Computed values

formula; space group; system; functional; remark; result
trigonal Mg₆RhAg₂; P3̄m1, no. 164; (101̄0) surface plane, 8.0 Å thin film; vdW-DF; -; work function Φ 3.33 eV
trigonal CaBiSbO₆; P312, no. 149; -; hybrid DFT (HSE06); -; formation energy -1.65 eV per atom
rhombohedral MgCu₅; R32, no. 155; (101̄0) surface plane, 7.8 Å thin film; DFT (PBEsol); -; calculated band gap E_g 0.00 eV
tetragonal CaMg₄Ge₃; P4/mmm, no. 123; -; WC; -; volume 22.1 Å³ per atom
rhombohedral Ba₂BiTaO₆; -; substitutional tellurium impurity at the bismuth site (Te_{Bi}), 1/4 substitution; DFT (r2SCAN); -; "lattice parameter along the a axis 6.129 angstrom; cell length c 14.68 angstrom; average nearest-neighbor distance at the 6-coordinate dopant site 2.451 angstrom; relative change in mean atomic volume 1.201 %"
RuTlTeO6; P312; -; PBEsol+DMFT; -; "largest local d moment surviving at long times in the paramagnet 0.898 μB; largest instantaneous d-shell moment m_inst 1.671 μB; mass enhancement m*/m 2.069"
rhombohedral RbCrSe₂; R3m, no. 160; (112̄0) surface plane, 3.8 Å thin film; hybrid DFT (HSE06); -; maximum atom-resolved spin moment 3.336 μB
tetragonal SrCo₂N₂; I4/mcm, no. 140; (100) surface plane, 9.0 Å thin film; DFT (r2SCAN); -; surface formation energy 2.12 J m-2
tetragonal LaCoGa₆; P4/mmm, no. 123; neutral gallium-on-lanthanum antisite (Ga_{La}), supercell size: 32 atoms, reference: pure elements; hybrid DFT (HSE06); doubtful: it includes the strain energy of another functional's geometry; energy of formation 4.13 eV
tetragonal Pt₅AlSi; P4/mmm, no. 123; substitutional gallium impurity at the aluminum site (Ga_{Al}), 1/4 substitution; hybrid DFT (HSE06); -; substitution energy E_sub 1.08 eV
orthorhombic Ni₄Cu₃Al₇; Amm2, no. 38; substitutional cadmium impurity at the copper site (Cd_{Cu}) (site 2 of 3), with 16.7% cadmium; r2SCAN-L; -; density of states N(E) averaged over approximately E_F ± 0.4 eV 0.283 states/eV per atom
tetragonal ZrTa₄C₅; I4/mmm, no. 139; (001) surface plane, 11.2 Å thin film; DFT (r2SCAN); -; density of states N(E) averaged over approximately E_F ± 0.2 eV 0.491 states/eV per atom
BaPbI; -; neutral lead-site vacancy (V_{Pb}) in a sheet, 24 atoms per supercell; hybrid DFT (HSE06); -; maximum atom-resolved spin moment 0.195 μB
cubic ZrV₄W; F4̄3m, no. 216; neutral vanadium-on-zirconium antisite, 24 atoms per supercell; optB86b-vdW; -; density of states N(E) averaged over approximately E_F ± 0.4 eV 1.237 states/eV per atom
triclinic Pd₁₃Ni₂; P1̄, no. 2; (100) surface plane, 9.3 Å thin film; hybrid DFT (HSE06); -; work function Φ 4.78 eV
Mg4ScZn5; P4/mmm; (110) surface, 9.2 Å film; GAM; -; density of states N(E) averaged over approximately E_F ± 0.2 eV 0.486 states/eV per atom
AlSnO3; P-31m; -; DFT (PBEsol); -; formation energy -2.23 eV per atom
tetragonal MnNiZn₄Cd₂; P4/mmm, no. 123; -; DFT (r2SCAN); -; magnetic moment per atom 0.44 Bohr magnetons per atom
tetragonal Y₄ScAs₅; I4/m, no. 87; (001) surface plane, 8.5 Å thin film; HLE17; -; work function Φ 4.61 eV
tetragonal Ta₂Pd; P4/nmm, no. 129; -; r2SCAN+D3(BJ)-ATM; -; formation energy -0.26 eV per atom
gamma-TiAl; P4/mmm; -; WC; -; density of states N(E) averaged over approximately E_F ± 0.4 eV 0.913 states/eV per atom
tetragonal Hf₆FeNi; I4/mmm, no. 139; (100) surface plane, 8.9 Å thin film; DFT (PBEsol); -; work function Φ 3.89 eV
L12 Fe₃Ga; Pm3̄m, no. 221; substitutional iridium impurity at the gallium site (Ir_{Ga}), 1/8 substitution; MS-PBEl; doubtful: it includes the strain energy of another functional's geometry; substitution energy E_sub 1.58 eV
NP-LaPdSn; -; (001) surface plane, 11.9 Å thin film; hybrid DFT (HSE06); doubtful: it includes the strain energy of another functional's geometry; surface formation energy 1.23 J m-2
monoclinic BiGaO₃; P2₁/c, no. 14; (001) surface plane, 7.5 Å thin film; DFT (r2SCAN); -; calculated minimum direct band gap 3.639 eV
Na2Al2SSe3; C2; Sn substituting for Al, 1 in 8; r2SCAN+D3(BJ); doubtful: it includes the strain energy of another functional's geometry; substitution energy E_sub 2.52 eV
orthorhombic Zr₂VN₃; Immm, no. 71; -; DFT-LDA; -; "density of states N(E) averaged over approximately E_F ± 0.2 eV 0.558 states/eV per atom; spin polarization near the Fermi level 22.83 %; maximum atom-resolved spin moment 0.799 μB"
trigonal HgZn₃Se₄; P3m1, no. 156; (112̄0) surface plane, 10.1 Å thin film; hybrid DFT (HSE06); -; "average nearest-neighbor distance 2.452 angstrom; film thickness t from the outermost nuclear positions 9.049 angstrom; shortest interatomic distance 2.374 angstrom"
Hf3RuPd2; -; (110) film, about 9 Å thick; hybrid DFT (HSE06); -; calculated band gap E_g 0.00 eV
La4Ge3; I-43d; Si substituting for Ge, 1 in 12; hybrid DFT (HSE06); -; substitution energy E_sub 0.45 eV
PdNiGe; P4/nmm; Pb substituting for Pd, 1 in 8; DFT (r2SCAN); -; substitution energy E_sub 3.45 eV
hexagonal Sc₂FeCo₃; P6₃/mmc, no. 194; (101̄0) surface plane, 8.4 Å thin film; DFT (r2SCAN); -; "density of states N(E) averaged over approximately E_F ± 0.2 eV 0.775 states/eV per atom; spin polarization near the Fermi level -32.47 %; maximum atom-resolved spin moment 2.768 μB"